Computed values

| Crystal | Space group | Case | Theory | Result |
|---|---|---|---|---|
| γ′-Co4N | - | (001) in-plane biaxial strain of +0.8% | DFT-PBEsol | net magnetic moment μ 1.24 Bohr magnetons per atom |
| FrNa4Br5 | Immm, #71 | - | mBEEF | hole conductivity effective mass (directional harmonic mean) 2.065 m_e |
| LiN3 | R-3m | - | DFT-HSE06 | computed smallest direct gap 5.686 eV |
| NiAuIn | Imma, #74 | - | HISS+SOC | computed E_g 0.00 eV |
| ScFe4Au | F-43m | - | MACE-MPA-0 (machine-learned potential) | incompressibility 149 GPa |
| LaAg2Al3 | P6/mmm, #191 | - | DFT-r2SCAN | phonon-limited basal-plane resistivity at 300 K 17.13 μΩ cm; c-axis electron-phonon resistivity at 300 K 17.90 μΩ cm; λ_ep 0.303; electron MFP at 300 K 11.73 nm |
| Hf2Nb2CN3 | Pmm2, #25 | - | DFT-PBEsol | lowest ω_opt(Γ) (< 0 if imaginary) 105.0 cm^-1 |
| Ba2SrPbSe4 | P2/m | - | RS-DDH+SOC | computed smallest direct gap 2.787 eV |